## Ti2AlC (P63/mmc), Co on C's site
RPBE on r2SCAN geometries results
remark: not checked against measurements
E_sol(Co), μ_Co = E_bulk(Co), μC = E(diamond): 5.10 eV

## interstitial Ga atom in a-SiC:H with 42% H, charge state 0, ground-state site in each structural model, averaged over models
r2SCAN meta-GGA results
remark: not checked against measurements; the glass is a bond-switching model
heat of solution relative to bulk Ga: 1.80 eV
incorporation energy relative to an isolated Ga atom: -1.04 eV